First-principles data

Formula, Space group, Functional, Formation energy [eV/atom]
orthorhombic Mg2Hg2TeSe3, #42, r2SCAN, -0.78